Q: What does the Wannier-Mott model (on r²SCAN's masses and permittivity) give for Br₂Ge₂Se (R-3m)?
A: The exciton radius in the hydrogenic Wannier-Mott model is 29.5 Å and the excitonic binding energy E_B from the Mott–Wannier model is 0.025 eV.

Q: What does r²SCAN+rVV10 give for the potassium cobalt arsenide KCo₂As₂ (I4/mmm)?
A: The volume is 18.7 Å³ per atom.

Task: estimate the r²SCAN+rVV10 result for Br₅ClCsRb (Pmn2₁).
Answer: volume 34.9 Å³ per atom

Task: estimate the phonons alone in r²SCAN, at 300 K result for C₃SZr₅ (P6₃mc).
Answer: electron λ_mfp(300 K) 8.3 nm

Task: estimate the r²SCAN, from the optical spectrum result for the copper gold tin antimonide CuAu₂Sn₃Sb₃ (R3m).
Answer: free-carrier plasma frequency ω_p 6.00 eV

Task: estimate the r2SCAN meta-GGA result for the lithium magnesium boride Li₃MgB₄ (P-6m2).
Answer: volume 12.2 Å³ per atom

Task: estimate the r2SCAN meta-GGA result for rutile GeO₂ (P4₂/mnm).
Answer: computed smallest direct gap 2.51 eV
Measurements on GeO2 (P42/mnm) find a band gap of 4.68 eV (rutile).

Q: What does r2SCAN meta-GGA give for the sodium iridium lead hydride NaIrPbH₆ (P4/nmm)?
A: The net magnetic moment μ is 0.00 μB/atom.

Q: What does r2SCAN meta-GGA give for the tin tantalum sulfide Sn₂TaS₂ (R3m)?
A: The minimum plasma energy over polarizations is 3.57 eV, the flat-surface absorptance averaged over the solar spectrum is 33 %, the plasmonic figure of merit −ε′/ε″ at 633 nm is 0.76, the reflectance (633 nm) is 65 % and the T_vis (daylight, 10 nm thick film) is 35 %.

Q: What does r2SCAN meta-GGA give for the aluminum rhodium oxide AlRhO₃ (R3m)?
A: The optical permittivity ε_opt is 5.70, the lowest optical phonon frequency ω_opt(Γ) is 198 cm^-1, the frequency of the highest optical mode at the Γ point (LO–TO splitting included) is 779 cm^-1 and the average frequency ω_avg of the polar lattice vibrations is 483 cm^-1.

Task: estimate the r2SCAN meta-GGA result for Br₉Cs₃Ge₂Mg (R3m).
Answer: net magnetic moment μ 0.00 μB/atom

Task: estimate the r²SCAN, static, by perturbation theory result for stibiocolumbite (NbO₄Sb).
Answer: powder average of the second-order non-linear coefficient d at zero frequency 3.80 pm/V and largest static nonlinear optical coefficient d for parallel polarisations 5.71 pm/V

Q: What does r2SCAN meta-GGA give for intermetallic YPd₅Al₂ (I4/mmm)?
A: The net transport spin polarization along the majority-spin direction is 0.0 %, the smallest principal plasma frequency is 3.20 eV, the ω_p (maximum over directions) is 4.48 eV, the resistivity × mean free path (ρλ) is 20.9 10⁻¹⁶ Ω m², the ρ_0λ along the optimal transport axis is 17.4 10⁻¹⁶ Ω m² and the highest ρλ among the transport axes is 35.0 10⁻¹⁶ Ω m².

Task: estimate the r²SCAN, of the electrons alone, at long wavelengths result for LuO₁₂P₃Sr₃ (R3c).
Answer: real part of the refractive index 1.659 and linear birefringence 0.008

Q: What does r2SCAN meta-GGA give for MoO₆TeZn (R3)?
A: The net magnetic moment μ is 0.00 μB/atom.

Task: estimate the r2SCAN meta-GGA result for the strontium gallium sulfide SrGa₂S₄ (I-4).
Answer: volume 24.5 Å³ per atom

Task: estimate the G0W0 from r²SCAN result for AgKPo (P4/nmm) (start: r²SCAN).
Answer: minimum direct gap from r²SCAN-based G₀W₀ 0.98 eV and offset of the smallest direct gap above the band gap in G0W0 starting from r2SCAN 0.00 eV

Task: estimate the PET-MAD, harmonic, on a structure that the potential relaxed and DFT didn't result for BaNb3O6 (P-62m).
Answer: lowest Γ-point optical phonon frequency from a machine-learned potential (negative if imaginary) 81 cm^-1, highest zone-centre mode wavenumber from an ML force field neglecting LO/TO splitting 660 cm^-1, lowest cell-doubling zone-boundary phonon frequency (MLIP, imaginary modes shown as negative) 41 cm^-1, largest imaginary phonon frequency from a machine-learning potential (given as negative, 0 if none) 0 cm^-1, highest phonon frequency from a machine-learned interatomic potential 684 cm^-1 and mean phonon frequency ⟨ω⟩ (MLIP) 350 cm^-1

Q: What does r2SCAN meta-GGA give for F₃SbSeSn (P1)?
A: The volume is 21.7 Å³ per atom.

Task: estimate the r2SCAN meta-GGA result for CdI2-type Te₂Ti.
Answer: width of the photon-energy interval showing hyperbolic behaviour 0.09 eV, chroma C* 4, CIE L* 64, color coordinate a* -2, b* component in CIE L*a*b* color space -4 and minimum plasma energy over polarizations 0.78 eV

Task: estimate the HSE06 hybrid DFT result for ilmenite-type MgSnO3 (R-3).
Answer: computed E_gap 4.59 eV
Experimentally, MgSnO3 (phase not stated) has an optical gap of 3.38 eV (film, direct allowed, spray-deposited from 1:1 Mg:Sn solution, annealed at 500 C, Tauc plot).

Q: What does r²SCAN+rVV10 give for the cesium palladium selenide CsPd₂Se₃ (R-3m)?
A: The mass density is 5.86 g/cc, the energy relative to competing phases is 4 meV atom⁻¹ and the cohesive energy per atom is 3.68 eV/atom.

Task: estimate the r2SCAN meta-GGA result for rhombohedral GaLaO₃ (R-3c).
Answer: high-frequency dielectric constant ε_∞ (r2SCAN) 4.65

Q: What does r²SCAN+D4 give for AsFO₆Te₂ (Pmn2₁)?
A: The volume is 15.3 Å³ per atom.